{"formula": "monoclinic CuFeI4", "sg": "C2", "case": "neutral vacancy on the Cu sublattice (V_Cu), 36 atoms per supercell, pure elements as reference", "xc": "MACE-MPA-0 (machine-learned potential)", "energy of formation [eV]": 0.47}